Computed values

Formula; Space group; Functional; Remark; Enthalpy of mixing ΔH_mix from the Cm end members InGa2Al3As4Sb2 and InGa2Al3As4Bi2 [meV per atom]
InGa2Al3As4BiSb; Cm, no. 8; optB86b-vdW; doubtful: it includes the strain energy of another functional's geometry; 2.972